DFT results

OH-terminated m-HfO$_2$(-111) (terminal OH: 2.3 nm⁻², bridging OH: 2.3 nm⁻²), N atom (bonded to 2 C and W, and to Hf of the surface; one of 2 alike) of intact adsorbed W(NtBu)2(NMe2)2, surface coverage 0.57 nm⁻²
functional: PBEsol ΔSCF on r2SCAN+rVV10 geometries
remark: not checked against measurements; at best metastable, as a reacted form is lower
ΔE$_B$(N 1s) w.r.t. N bonded to 2 C and W in gas-phase W(NtBu)2(NMe2)2: -0.31 eV

Rh(EtCp)(cod) adsorbed on Rh(111) precovered with 5.7 CO per nm², 1.57 nm² cell, cod: 1,5-cyclooctadiene
functional: optB88-vdW//rev-vdW-DF2
remark: the same calculation in rev-vdW-DF2 missed its lab check on clean surfaces
adsorption energy (negative values indicate binding): -2.73 eV
ΔE$_{ads}$ relative to the clean surface (positive = weaker adsorption): -1.11 eV

luzonite-type Ga$_{0.75}$Al$_{0.25}$As, Cr-for-Ga substitution, chemically ordered alloy
functional: r2SCAN with HSE06 band edges
remark: such peaks were too low in GaN; this method missed its lab check on levels
emission peak energy for radiative hole capture in charge state -1: 0.77 eV

amorphous In-Ga oxide (In:Ga = 1:1), O atom (bonded to 1 In and 3 Ga; 2.91 Å from the defect) at an O vacancy holding one H (charge -1; as H on metal; the missing O was bonded to 2 In and 2 Ga; nearest metals Ga at 2.3 Å, In at 2.3 Å, Ga at 2.5 Å, In at 2.7 Å and Ga at 2.8 Å)
functional: r2SCAN
remark: not checked against measurements; a learned potential made the glass; it may ionize in a larger cell; metals trap two of the electrons, and in HSE06 such forms are almost never as stable as charge +1; without the cell's charged background, about 0.2 eV higher per unit of positive charge; with the core hole its sign may differ
O 1s XPS binding energy shift (initial-state approximation) referenced to the mean of all O sites in the defect-free film: 0.84 eV
initial-state chemical shift of the O 1s XPS binding energy from the same atom's defect-free value: 0.20 eV

Si2N2O (Cmc21), B on Si's site next to O on N's site, charge +1, spin 1/2, about C1 symmetry, nucleus: N with 1 B at 1.55 Å and 2 Si at 1.82 to 1.84 Å, with the most spin
functional: PBEsol on HSE06 geometries
¹⁴N isotropic hyperfine coupling constant: 12.6 MHz
¹⁴N dipolar HFCC A$_{dip}$ (A∥ = A$_{iso}$ + 2A_dip): 21.2 MHz
¹⁴N nuclear quadrupole coupling constant: 0.61 MHz
local spin population from Voronoi analysis: 0.445 electrons

wurtzite GaN (P6$_3$mc), vacancy–Cd defect pair ($\mathrm{V_{Ga}}$–$\mathrm{Cd_{Ga}}$), total magnetic moment 1 μB for q = +1 and 0 μB for q = 0
functional: HISS
remark: the same atoms are lower as another defect; such values missed their lab check
vertical luminescence energy for conduction-band electron capture, initial defect charge +1: 1.79 eV
optical ionization energy (vertical) for electron detrapping from charge 0: 3.27 eV
vertical luminescence energy for valence-band hole capture, initial defect charge 0: 0.79 eV
vertical optical ionization energy, hole to the valence band, initial charge state +1: 2.27 eV

amorphous In-Zn oxide (In:Zn = 1:3), O atom (bonded to 3 In and 1 Zn; 3.61 Å from the defect) at an O vacancy holding two H (charge 0; as two H on metals; the missing O was bonded to 1 In and 3 Zn; nearest metals In at 2.0 Å, Zn at 2.1 Å, Zn at 2.1 Å, Zn at 2.3 Å and In at 3.3 Å)
functional: r2SCAN
remark: not checked against measurements; a learned potential made the glass; with the core hole its sign may differ
O 1s XPS binding energy shift (initial-state approximation) referenced to the mean of all O sites in the defect-free film: -0.25 eV
initial-state chemical shift of the O 1s XPS binding energy from the same atom's defect-free value: 0.11 eV

Cu (Fm-3m), Ir-O pair (Ir on Cu's site and interstitial O), 108-site supercell, 3.16 Å apart, sharing 3 host neighbours, O beside 6 Cu
functional: r2SCAN
d$_{min}$(O-Cu): 1.96 Å

interstitial Zr in amorphous NbN, seeded in the largest open-volume sites and relaxed, site-averaged
functional: r2SCAN
remark: this method missed its lab check; a learned potential made the glass; other atoms move most in some hops; single hops understate the barrier to diffusion
lowest barrier for a single hop: 1.97 eV

amorphous In-Ga-Zn oxide (In:Ga:Zn = 2:3:1), In atom (bonded to 5 O at 2.04 to 2.14 Å), defect-free, quenched sample 5
functional: HSE06 on r2SCAN geometries
remark: such values missed their lab check, which had only other elements; a learned potential made the glass
C_Q(¹¹⁵In): 189 MHz

clean Si(111) (2×2) surface with adatoms and rest atoms, etch step CH3Cl(g) → CH3 (on 1 Si) + Cl (on 1 Si) (CH3Cl breaking its C-Cl bond), 1.54 nm^2 surface supercell
functional: r2SCAN+rVV10
remark: not checked against measurements
E(TS) − E(adsorbed state): 0.40 eV
E$_{TS}$ relative to the separated reactants: 0.03 eV
energy barrier for the back reaction: 3.47 eV
overall barrier (largest rise from any state to a later one): 0.40 eV

β-Ga2O3 (C2/m), Ti on Ga's site, charge 0, spin 1/2, on the Ga site with 6 O at a mean 2.00 Å, about Cs symmetry, nucleus: Ti with 6 O at 1.96 to 2.14 Å, part of the defect and with the most spin
functional: r2SCAN on HSE06 geometries
remark: not checked against measurements
quadrupole coupling constant eQV_zz/h for titanium-47: 32.8 MHz